Simulation summary

gas-phase reaction Y(Me-amd)3 + H2O → Y(OH)(Me-amd)2 + HMe-amd, Me-amd: N,N'-dimethylacetamidinato by PBE0-D3(BJ) (remark: not checked against measurements) => ΔH(298 K) of reaction 16.2 kJ mol⁻¹, molar reaction entropy Δ_rS_m at 298 K and 1 bar 31 J/(mol K)
gas-phase reaction Al(C2H5)2(MeCp) → AlH(C2H5)(MeCp) + C2H4 by CCSD(T)//PBE0-D3(BJ) (remark: the same calculation in ωB97M-V missed its lab check) => enthalpy change for the reaction at 298 K 109.0 kJ mol⁻¹
gas-phase oxidative addition Ru(cymene) + SiH2Cl2 → RuH(SiHCl2)(cymene), cymene: p-cymene by r2SCAN-D4//ωB97X-D3(BJ) (ωB97X-V for some structures) (remark: the same calculation in ωB97M-V missed its lab check on transition metals' reaction enthalpies) => molar reaction enthalpy Δ$_r$H at T = 298 K -282.6 kJ mol⁻¹
gas-phase reaction Al(CH3CH(CH2)CH3)2I → Al(CH3CH(CH2)CH3)(CH3)I + CH3CHCH2 by optB88-vdW//PBE0-D3(BJ) (remark: not checked against measurements) => enthalpy change for the reaction at 298 K 74.1 kJ mol⁻¹
gas-phase reaction CH3C(O)OH + Si(NH2)4 → NH3 + Si(NH2)3(OC(O)(CH3)), second reactant: a molecular model of an amino group; surface modeled: silicon nitride by PBE0-D3(BJ)//ωB97X-D3(BJ) (remark: not checked against measurements) => molar reaction enthalpy Δ$_r$H at T = 298 K -42.3 kJ mol⁻¹
gas-phase reaction SiBr4 + NH3 → SiBr3(NH2) + HBr by ωB97M-V//PBE0-D3(BJ) in PySCF => ΔH(298 K) of reaction 7.7 kJ mol⁻¹
gas-phase abstraction Ti(N(CH3)2)4 + OH → Ti(CH3NCH2)(N(CH3)2)3 + H2O by PBE0-D3(BJ)//ωB97X-D3(BJ) (remark: the same calculation in ωB97M-V missed its lab check on transition metals' reaction enthalpies) => molar reaction enthalpy Δ$_r$H at T = 298 K -118.6 kJ mol⁻¹
gas-phase reaction V(NtBu)(OiPr)3 → V(NtBu)(OH)(OiPr)2 + propene by PBE0-D3(BJ) (remark: not checked against measurements) => ΔH(298 K) of reaction 83.7 kJ mol⁻¹, molar reaction entropy Δ_rS_m at 298 K and 1 bar 197 J/(mol K)